Calculated properties

Cd4S3Se [P-43m] was studied in Stillinger-Weber (force field), where its mixing energy relative to CdS and CdSe in the F-43m structure equals 4.061 meV/atom.

A (001) film of Sc3GeS2 (about 11 Å thick ({110} on the underlying cubic axes), with Ga for the outermost Sc) was studied in DFT-PBEsol, where its E_vac − E_F equals 4.96 eV.

Within DFT-PBEsol, Al substituting for Fe in Fe2Si3 [P-3m1] (1 in 18) is found to have a near-Fermi-level density of states (DOS, window half-width ≈ 0.4 eV) of 0.531 states/eV per atom.

Within MACE-MPA-0 (machine-learned potential), a lead atom occupying a lanthanum lattice site (Pb_La) in low-temperature orthorhombic CuLa2O4 (substituted fraction x = 1/8) is found to have an energy of substitution of 6.02 eV.

Within DFT-PBEsol, an iron atom occupying a tungsten lattice site (Fe_W) in As2W [C2/m] (substituted fraction x = 1/12) is found to have an energy of substitution of 0.24 eV.

SSe3SnTi [Cm] was studied in SG4 (remark: doubtful: it includes the strain energy of another functional's geometry), where its ΔE_f equals -0.71 eV atom⁻¹.

Within DFT-PBEsol, the (100) surface of GeO2 [Pnma] (4.8 Å film) is found to have a γ_surf of 0.86 J/m2.

Within hybrid DFT (HSE06), a two-dimensional crystal of MoSeTe3W [Pmn2_1] (1 monolayer) (remark: doubtful) is found to have an ionisation energy of 5.37 eV.

Within r2SCAN+D3(BJ)-ATM, SrLaAuSTe2 [Cmcm] is found to have a calculated largest gap near E_F of 1.070 eV and a calculated gap between the highest occupied and lowest unoccupied levels of 1.070 eV.

Within optPBE-vdW, a (100) slab of GeIrY2 [P2_1/m] (film thickness 10.7 Å) is found to have an E_vac − E_F of 3.76 eV.

Within DFT (r2SCAN), a tungsten atom occupying a titanium lattice site (W_Ti) in MgPt6Ti [P4/mmm] (substituted fraction x = 1/4) is found to have an energy of substitution of 2.48 eV.

A neutral Ti vacancy in TiTa3Nb2C3 [P3m1] (36-atom cell) was studied in r2SCAN+D3(BJ)-ATM, where its near-Fermi-level density of states (DOS, window half-width ≈ 0.4 eV) equals 0.428 states/eV per atom.

Within DFT-PBEsol, BrCuGa2S3 [P1] (remark: doubtful: it relaxed to a cell whose proportions differ from the given one's by over 8%) is found to have a volume of 21.4 Å³/atom.

A neutral zirconium-on-lead antisite (Zr_Pb) in PbS4Tl2Zr [C2/c] (32-atom host supercell) was studied in DFT (r2SCAN) (remark: doubtful: the moment doesn't fit the electron count, so bands are partly filled on this k-mesh), where its calculated largest gap near E_F equals 0.902 eV and its calculated gap between the highest occupied and lowest unoccupied levels equals 0.000 eV.

Within MACE-MPA-0 (machine-learned potential), Cr3Fe5Mn3Si5 [R3m] is found to have a ΔE_f of -0.32 eV atom⁻¹.

Within DFT-PBEsol, an iodine atom occupying a sulfur lattice site (I_S) in InS [Pnnm] (substituted fraction x = 1/16) (remark: doubtful: it relaxed to a cell whose proportions differ from the given one's by over 8%) is found to have an energy of substitution of 0.79 eV.